Simulation summary

Calculations on ordered NiAs₀.₅Sb₀.₅ in P6̄m2 with MACE-MPA-0 (machine-learned potential) yield a lowest zone-centre optic mode frequency (negative when imaginary) of 116.7 1/cm.
With PET-OMAD-S (machine-learned potential), we obtain for ordered Hf₀.₅Zr₀.₅O₂ in P4̄m2 (under uniaxial strain of -1.5% in the [001] direction, other dimensions fixed) a lowest zone-centre optic mode frequency (negative when imaginary) of 111.5 1/cm.
Calculations on lead(II) metasilicate (PbSiO₃) in Pm3̄m (ε_biax = +1.6% in the (111) plane, all other strains zero) with PBE (remark: doubtful) yield a lowest zone-centre optic mode frequency (negative when imaginary) of -51.20 1/cm.
With PET-OMAD-S+D3(BJ) (machine-learned potential), we obtain for RbHg₂AsSe in I4̄m2 a lowest zone-centre optic mode frequency (negative when imaginary) of -39.17 1/cm.
With MACE-MPA-0 (machine-learned potential), we obtain for TiNb₂N₃ in P3̄m1 a lowest zone-centre optic mode frequency (negative when imaginary) of 88.78 1/cm.
With MACE-MPA-0 (machine-learned potential), we obtain for CoPdPt in P3m1 a lowest zone-centre optic mode frequency (negative when imaginary) of 72.87 1/cm.
With PET-MAD-S 1.6 (machine-learned potential), we obtain for SnPb₂S₃ in Immm (biaxially strained by +3% in the (001) plane) a lowest zone-centre optic mode frequency (negative when imaginary) of -131.8 1/cm.
Calculations on ordered In₀.₅Al₀.₅As₀.₅P₀.₅ in P3m1 with LDA yield a lowest zone-centre optic mode frequency (negative when imaginary) of 59.86 1/cm.